| formula | case | functional | result |
|---|---|---|---|
| reactant-complex minimum on the gas-phase potential energy surface for SiCl$_3$(CH$_2$CH$_2$CH$_3$) + Si(O)(OSiH$_3$)$_3$ → SiCl$_3$(CHCH$_2$CH$_3$) + Si(OH)(OSiH$_3$)$_3$ | doublet; second reactant: a molecular model of a non-bridging oxygen, which is an Si-O radical; surface modeled: silica | ωB97X-D3(BJ) | C-H distance (bond that the reaction breaks) 1.10 Å; C-H Mayer bond order (bond that the reaction breaks) 0.89; O-H distance (bond that the reaction forms) 2.96 Å; O-H Mayer bond order (bond that the reaction forms) 0.00 |
| the reactant complex of the gas-phase oxidative addition Ru(tmm)(CO)2 + CH4 → RuH(CH3)(tmm)(CO)2 | singlet; tmm: trimethylenemethane | ωB97X-D3(BJ) | C-H distance (bond that the reaction breaks) 1.13 Å; C-H Mayer bond order (bond that the reaction breaks) 0.86; Ru-C distance (bond that the reaction forms) 2.66 Å; Ru-C Mayer bond order (bond that the reaction forms) 0.20; Ru-H distance (bond that the reaction forms) 1.98 Å; Ru-H Mayer bond order (bond that the reaction forms) 0.13 |
| transition state of the gas-phase abstraction Ru(cymene)(chd) + OH → Ru(cyclo[C(CH(CH3)2)CHCHC(CH2)CHCH])(chd) + H2O | doublet path; chd: 1,3-cyclohexadiene, cymene: p-cymene | ωB97X-D3(BJ) | C-H distance (breaking bond) 1.43 Å; C-H Mayer bond order (breaking bond) 0.51; O-H distance (forming bond) 1.23 Å; O-H Mayer bond order (forming bond) 0.46 |
| transition state of the gas-phase abstraction Ir(acac)(CO)2 + CH3 → Ir(CH3C(O)CHC(CH2)O)(CO)2 + CH4 | doublet path; acac: acetylacetonate | ωB97X-D3(BJ) | C-H distance (breaking bond) 1.29 Å; C-H Mayer bond order (breaking bond) 0.56; C-H distance (forming bond) 1.41 Å; C-H Mayer bond order (forming bond) 0.49 |
| gas-phase abstraction Ir(MeCp)(chd) + H → Ir(cyclo[CH2CHCHCHCHCH])(MeCp) + H2 | chd: 1,3-cyclohexadiene | ωB97X-D3(BJ) | C-H distance (reacting bond in the first reactant) 1.11 Å; C-H Mayer bond order (reacting bond in the first reactant) 0.93; Hirshfeld charge on the Ir in the first reactant 0.15 e; Hirshfeld charge on the C at the reaction site in the first reactant -0.08 e |
| reactant complex of the gas-phase abstraction Pt(MeCp)(CH3)3 + Cl → Pt(cyclo[C(CH2)CHCHCHCH])(CH3)3 + HCl | doublet | ωB97X-D3(BJ) | C-H distance (bond that the reaction breaks) 1.11 Å; C-H Mayer bond order (bond that the reaction breaks) 0.93; Cl-H distance (bond that the reaction forms) 2.98 Å; Cl-H Mayer bond order (bond that the reaction forms) 0.00 |
| reactant complex of the gas-phase abstraction Ru(CH2CHCHCH2)(PhEt) + Cl → Ru(cyclo[C(CH2CH2)CHCHCHCHCH])(CH2CHCHCH2) + HCl | doublet; PhEt: ethylbenzene | ωB97X-D3(BJ) | C-H distance (bond that the reaction breaks) 1.10 Å; C-H Mayer bond order (bond that the reaction breaks) 0.97; Cl-H distance (bond that the reaction forms) 3.34 Å; Cl-H Mayer bond order (bond that the reaction forms) 0.00 |
| gaseous CHClI2⁺ | doublet, rearranged, cation of: chlorodiiodomethane | ωB97X-D3(BJ) | C-H distance 1.085 Å; C-Cl distance 1.706 Å; shortest C-I distance 2.126 Å |
| gas-phase adduct of RhCl(CO)$_2$ with CH$_4$ preceding oxidative addition to form RhH(CH$_3$)Cl(CO)$_2$ | singlet | ωB97X-D3(BJ) | C-H distance (bond that the reaction breaks) 1.12 Å; C-H Mayer bond order (bond that the reaction breaks) 0.87; Rh-C distance (bond that the reaction forms) 2.45 Å; Rh-C Mayer bond order (bond that the reaction forms) 0.21; Rh-H distance (bond that the reaction forms) 2.09 Å; Rh-H Mayer bond order (bond that the reaction forms) 0.13 |
| the gas-phase abstraction Mo(N(CH3)2)4 + H → Mo(CH3NCH2)(N(CH3)2)3 + H2 | - | ωB97X-D3(BJ) | C-H distance (reacting bond in the first reactant) 1.10 Å; C-H Mayer bond order (reacting bond in the first reactant) 0.95; Hirshfeld charge on the Mo in the first reactant 0.64 e; Hirshfeld charge on the C at the reaction site in the first reactant -0.08 e |
| transition structure for forming Al(CH$_3$CH)(C$_2$H$_5$)$_2$ and CH$_4$ from Al(C$_2$H$_5$)$_3$ and CH$_3$ by gas-phase abstraction | doublet path | ωB97X-D3(BJ) | C-H distance (breaking bond) 1.28 Å; C-H Mayer bond order (breaking bond) 0.56; C-H distance (forming bond) 1.46 Å; C-H Mayer bond order (forming bond) 0.45 |
| product complex of the gas-phase abstraction Ni(acac)2 + OH → Ni(CH3C(O)CHC(CH2)O)(acac) + H2O | quartet; acac: acetylacetonate | ωB97X-D3(BJ) | C-H distance (bond that the reaction breaks) 4.13 Å; C-H Mayer bond order (bond that the reaction breaks) 0.00; O-H distance (bond that the reaction forms) 0.97 Å; O-H Mayer bond order (bond that the reaction forms) 0.96 |